Calculated properties

With r2SCAN+rVV10, we obtain for the Au(100) surface carrying 5.9 adsorbed sulfur atoms per nm², with no termination before adsorption (surface unit cell of 1.34 nm²) (remark: a rebuilt layer, which a real surface needn't reach; from a provisional projection) a mean ICOHP of the intact Au–Au back bonds before modification, for surface Au bonded to 1 S of the added atoms of -0.69 eV and a ⟨ICOHP⟩ of intact Au–Au backbonds, after modification, surface Au with 1 added S of -0.64 eV.